{"formula": "BaCo2Ge2", "sg": "I4/mmm", "xc": "HSEsol", "electronic density of states near the Fermi level (within about 0.2 eV) [states/eV per atom]": 0.193}
{"formula": "SrPt3P", "sg": "I4mm", "xc": "PBEsol", "electronic density of states near the Fermi level (within about 0.2 eV) [states/eV per atom]": 0.650, "Hill shear modulus [GPa]": 53.97, "VRH Young's modulus [GPa]": 144.9, "C11 [GPa]": 202.3, "C12 [GPa]": 106.8, "C13 [GPa]": 133.3}
{"formula": "BaCa2MgO", "sg": "P4/mmm", "xc": "WC", "electronic density of states near the Fermi level (within about 0.2 eV) [states/eV per atom]": 0.512, "Hill shear modulus [GPa]": 23.17, "VRH Young's modulus [GPa]": 58.25, "C11 [GPa]": 63.60, "C12 [GPa]": 43.07, "C13 [GPa]": 19.38}
{"formula": "Zr3NiO", "sg": "Cmcm", "xc": "LDA", "electronic density of states near the Fermi level (within about 0.2 eV) [states/eV per atom]": 0.690}
{"formula": "Zr2NiIn", "sg": "P4/mmm", "xc": "HSE06", "remark": "doubtful", "electronic density of states near the Fermi level (within about 0.2 eV) [states/eV per atom]": 0.810}
{"formula": "L21 TiCu2Al", "xc": "HSE06", "electronic density of states near the Fermi level (within about 0.2 eV) [states/eV per atom]": 0.335, "mean Fermi velocity ⟨v_F⟩ [10⁵ m/s]": 6.413}
{"formula": "Lu2AlSi2", "sg": "Immm", "xc": "HSE06", "electronic density of states near the Fermi level (within about 0.2 eV) [states/eV per atom]": 0.348}
{"formula": "CaAgZnSi2", "sg": "I-4m2", "case": "-1.5% biaxial strain parallel to (001)", "xc": "MS2", "electronic density of states near the Fermi level (within about 0.2 eV) [states/eV per atom]": 0.185}